Computed values

Compound  System  Functional  Remark  Result
gaseous Pt(CO)2(NH3)  name: amminedicarbonylplatinum  ωB97X-D3(BJ)  -  vibrational zero-point energy 1.469 eV
a-Al2O3 with an OH site density of 7.2 sites/nm²  reaction O-[C5H15N2Si]* + MoO2Cl2 → O-MoOCl2(O[C5H15N2Si])* at a full inhibitor layer of tris(dimethylamino)(methyl)silane (bound by SiMe(NMe2)3 + H* → SiC5H15N2* + C2H7N; 1.8 per nm²), 1.11 nm² surface unit cell  rev-vdW-DF2//r2SCAN+rVV10  not checked against measurements; one patch of a glass that a learned potential made; other bonds change too; the slab has a lower form  E_TS relative to the separated reactants 0.17 eV; activation energy E_a referenced to the adsorbed state 1.21 eV; ΔE, separated reactants → adsorbed products -0.55 eV
amorphous SiO2  reaction Si-O + HBr → Si-Br + H-O of one molecule with one Si-O bond, at one 1.64 Å bond picked for a low transition state, with the attacked Si bonded to 4 O, and the leaving O to 2 Si at an angle of 128° to the bond  r2SCAN+rVV10  a learned potential made the glass; rough, as the saddle's unstable mode wasn't resolved  zero-point energy correction to the transition-state energy relative to the free gas and the empty glass 0.09 eV
an adlayer of atomic Ni on Al/Ni-terminated NiAl(110)  0.94 nm² cell  rev-vdW-DF2  the program warned about an electronic state  work function at a coverage of 22.4 per nm² 5.30 eV; average QTAIM (Bader) charge per adsorbate at 22.4 nm⁻² -0.27 e
wurtzite-type GaN with erbium substituted on 16.7% of the cation sites  zero external stress, random alloy modelled by one Ga40Er8N48 SQS  DFT (LDA)  not checked against measurements  static dielectric tensor component ε_11 = ε_22 at constant strain (3 ∥ c) 10.55; static k value along c at fixed strain 12.34
oxygen vacancy (V_O) close to the interface between amorphous SiO2 and amorphous InGaZnO4 (model 2)  6.6 Å from interface 1 on the amorphous InGaZnO4 side  TASK  one site in one model; a metastable level in HSE06; the same calculation in HSE06 missed its lab check  (+1/0) charge transition level above the a-InGaZnO4 VBM 1.19 eV
reaction Rh(cod)(Cp)* → Rh(cyclo[CH2CH2CHCHCH2CHCHCH])(Cp)* + H* on Rh(111) precovered with 1.3 (Cp) per nm²  1.57 nm² cell, cod: 1,5-cyclooctadiene  harmonic transition-state theory on optB88-vdW//rev-vdW-DF2  the same calculation in rev-vdW-DF2 missed its lab check on clean surfaces' barriers; may be too fast, as any rise to the separated fragments isn't counted  log10 of the forward rate coefficient in s⁻¹ at 200 °C 7.7; log10 of the forward rate coefficient in s⁻¹ at 300 °C 8.7; log10 of the forward rate coefficient in s⁻¹ at 400 °C 9.4
reaction Ru(acac)2(CO)2(g) + 4 [AlH(CH3)2]2(g) → RuAl6(s) + 2 Al(acac)(CH3)2(g) + 2 CO(g) + 4 H2(g) + 12 CH3(g)  acac: acetylacetonate  RPBE//rev-vdW-DF2  this method missed its lab check, putting depositions too far uphill  reaction energy from total electronic energies 17.72 eV; Gibbs free energy of reaction at 200 °C and 1 bar partial pressure of each gas 6.65 eV; Gibbs free energy of reaction at 300 °C and 1 bar partial pressure of each gas 4.64 eV; Gibbs free energy of reaction at 400 °C and 1 bar partial pressure of each gas 2.65 eV